Calculated properties

When the band of the antisymmetric O-H stretch of hydrogen-bonded OH2 bonded to La (one mode per cell) at the reacting site before the step La-O-H* + HfCl4 → La-O-HfCl3* + HCl (earlier: LaCp3 binds at O-H and loses Cp as CpH, then H2O replaces the grafted group's Cp with OH, releasing CpH (twice)) on α-cristobalite SiO2(101) with a single-silanol density of 4.9 nm⁻² (1.6 nm² cell) is calculated with PBEsol (remark: not checked against measurements; other bonds also changed, which the equation doesn't show; rough, from few k-points), the sum of the two in-plane components of the infrared intensity per cell is 760 km/mol.